| Crystal | Symmetry | System | Method | Theoretical smallest direct gap [eV] | experimental value |
|---|---|---|---|---|---|
| Sc5GaN6 | C2/m | (010) surface, 9.4 Å film | DFT (LDA) | 1.162 | - |
| AgYS₂ | - | (001)-cut slab, thickness t ≈ 12 Å (ordered-cell indices), Te substitution at the outermost S sites | DFT-HSE06 | 2.494 | - |
| (0 1 0) orthorhombic GaTlO₂ surface | Ima2 | 8.0-Å-thick slab | DFT-HSE06 | 2.809 | - |
| (1 1 0) tetragonal lithium gallate surface | I4̄2d | 7.9-Å-thick slab | HISS | 5.275 | bulk LiGaO2 (Pna21): band gap 5.2 eV |
| Cu2SiO3 | Cmc21 | (110) surface, 4.7 Å film | GW (G0W0@PBEsol) | 3.740 | - |
| (0 1 0) monoclinic SiGe₂N₄ surface | P2₁/m | 7.6-Å-thick slab | HSE06@PBE | 2.260 | - |
| orthorhombic Hg₄CdS₂Se₃ | Imm2 | - | DFT-HSE06 | 0.326 | - |
| Bi3SbS6 | - | (110) film, about 8 Å thick (on the ordered crystal's own axes), with Te for the outermost S | mTASK | 0.943 | - |
| In2HfO5 | Cmcm | (001) surface, 16.1 Å film | HISS+SOC | 4.490 | - |
| (0 1 0) monoclinic SbAlTe₃ surface | P2₁/m | 8.1-Å-thick slab | DFT-r2SCAN | 1.385 | - |
| monoclinic SnGeSSe₃ | P2₁/m | - | HSE06+D3 | 1.049 | - |
| Rb2CuTaSe4 | Fddd | - | DFT-HSE06 | 3.074 | - |
| LiScF4 | I41/a | (001) surface, 12.5 Å film | DFT-r2SCAN | 6.717 | - |
| lead sesquioxide | - | (001)-cut slab, ca. 9 Å thick, outermost lead exchanged for tin | HISS | 1.887 | - |
| rhombohedral Ga₃In₂AsSb₄ | R3m | - | DFT-HSE06 | 0.210 | - |
| (1 1 0) orthorhombic Cd₂SeTe surface | Pmc2₁ | 11.5-Å-thick slab | HSE12s+SOC | 1.889 | - |
| K2PdS2 | Immm | (100) surface, 7.2 Å film | HISS | 1.815 | - |
| monoclinic Pt₄HfS₄Se₆ | Cm | - | EV93 | 0.906 | - |
| avogadrite (potassium tetrafluoroborate) | - | - | DFT-PBEsol | 8.128 | - |
| rhombohedral Zn₂HgBeS₄ | R3m | - | DFT-HSE06 | 2.092 | - |
| tetragonal zinc bromide | I4̄2d | - | DFT-r2SCAN | 3.893 | - |
| GaAl2N3 | - | (010) film, about 14 Å thick ({110} on the underlying cubic axes) | HSEsol | 3.731 | - |
| (0 1 0) monoclinic ZnSr₂NAs surface | P2₁/m | 4.0-Å-thick slab | N12-SX | 1.472 | - |
| monoclinic PdBa₂PH | P2₁/m | - | GLLB-SC | 1.303 | - |
| monoclinic Ga₂In₂SSe₃ | Pm | - | HSEsol | 1.475 | - |
| (112̄0) rhombohedral RhKSe₂ surface | R3m | 7.7-Å-thick slab | DFT-PBEsol | 0.350 | - |
| (1 0 0) tetragonal Li₄OBr₂ surface | I4/mmm | 5.8-Å-thick slab | rMS-RPBEl | 4.196 | - |
| (1 0 0) tetragonal Cd₄MgS₃Te₂ surface | I4̄m2 | 4.3-Å-thick slab | TM | 1.732 | - |
| 2H-YCuO2 | P63/mmc | (11-20) surface, 8.8 Å film | r²SCAN+D3(BJ) | 2.258 | - |
| (112̄0) rhombohedral ScKSe₂ surface | R3̄m | 9.9-Å-thick slab | HISS | 2.750 | - |
| (0 1 0) monoclinic Tl₄SSe surface | C2/m | 6.5-Å-thick slab | DFT-HSE06 | 1.160 | - |
| monoclinic Ga₃InSe₄ | P2/m | 2D sheet, 1 layer thick | HSE06+D3 | 2.741 | - |